Calculated properties

BEEF-vdW gives tetragonal Al₂GeO₂ in #139 a density of states within about 0.2 eV of the Fermi level of 0.281 states/eV per atom.

LDA gives BaAu2Ge in P63/mmc (on the lattice of BaNi2Ge) a density of states within about 0.2 eV of the Fermi level of 0.413 states/eV per atom.